In the lab, WO3 (P21/c) shows a formation enthalpy of -201.45 kcal/mol (298 K, yellow form).
Q: What does RPBE give for WO3 (P4/nmm, tetragonal)?
A: The energy of formation is -2.08 eV/atom.

Q: What does LDA give for AuCu2AsSe4 (P-42m) (remark: doubtful: it includes the strain energy of another functional's geometry)?
A: The energy of formation is 0.00 eV/atom.